Within DFT-r2SCAN, O on C's site next to interstitial H in 4H-SiC (space group P63mc) (on the quasi-cubic site of C, net spin 1 μB at charge 0 and 0 μB at charge -1, in a metastable form at charge 0) (remark: one charge would lose its carrier to a band; such values missed their lab check) is found to have a lattice relaxation energy in charge state 0, starting from the relaxed structure of charge state -1 of 1.46 eV.
Within DFT-HSE06, an interstitial C atom next to Zn on a lattice site in diamond cubic Si (space group Fd-3m) (spin magnetic moments of 0 and 1 μB in charge states 0 and -1, respectively, metastable in charge state -1) (remark: it has rearranged away from the named sites; the same atoms are lower as another defect; one charge would lose its carrier to a band; such values missed their lab check) is found to have a lattice relaxation energy in charge state 0, starting from the relaxed structure of charge state -1 of 0.09 eV, a Huang–Rhys factor S for relaxation in charge state 0 from the geometry of charge state -1 of 9.0, an effective phonon frequency ħΩ for charge state 0 in the 0/-1 configuration coordinate diagram of 10 meV, an effective phonon frequency ħΩ for charge state -1 in the 0/-1 configuration coordinate diagram of 11 meV and an emission linewidth at 0 K for hole capture by the -1 charge state of 0.07 eV.